Simulation summary

PBE predicts that tetragonal Cu1 Gd1 Sb2 (P4/nmm) (-1.5% biaxial strain in the (100) plane) has a magnetic moment of 1.72 μ_B/atom. rev-vdW-DF2 predicts that monoclinic Cu1 Fe1 I4 (Cm) (-4.5% biaxial strain in the (001) plane, other dimensions held) has a magnetic moment of 0.62 μ_B/atom. PBE predicts that hexagonal B2 Lu3 Ni7 (P6₃/mmc) has a magnetic moment of 0.00 μ_B/atom. Measurements on Fe (bct, I4/mmm) find a saturation moment per atom of 2.2 μB (40 K, 0.8 nm film on MgO(001), Au capped, polarised neutron reflection). r²SCAN gives tetragonal Fe (I4/mmm) (+2.4% biaxial strain in the (001) plane, other dimensions held) a magnetic moment of 0.00 μ_B/atom. BLYP gives a freestanding sheet of C1 O2 V2 a magnetic moment of 0.33 μ_B/atom. RPBE gives hexagonal Mn1 Ni1 P1 (P6̄2m) (+1.5% biaxial strain in the (0001) plane) a magnetic moment of 0.74 μ_B/atom. LAK gives SbVAs2I2 (P-6m2) a magnetic moment of 0.18 μ_B/atom. PBEsol predicts that AuCrO2 (R-3m) (on the lattice of AgCrO2) has a magnetic moment of 0.75 μ_B/atom.